DFT results

Q: What does r2SCANh give for tetragonal Pb<sub>2</sub>TiO<sub>4</sub> (space group P4<sub>2</sub>/mbc)?
A: The ΔH<sub>f</sub> is -2.2 eV/atom.

Task: estimate the PBEsol against the same structure relaxed again result for orthorhombic LiAlO<sub>2</sub> (space group Pnma) (compare: structure).
Answer: ΔE (PBEsol) with respect to the trial's reported lower-lying structure 43 meV/atom

Task: estimate the r2SCAN+rVV10 result for rhombohedral ordered Mg<sub>0.625</sub>Zn<sub>0.375</sub>Se<sub>2</sub> (space group R-3).
Answer: net magnetic moment μ 0.0 Bohr magnetons per atom

Q: What does HSE06 give for cubic RaNbO<sub>3</sub> (space group Pm-3m)?
A: The ΔH<sub>f</sub> is -2.8 eV/atom.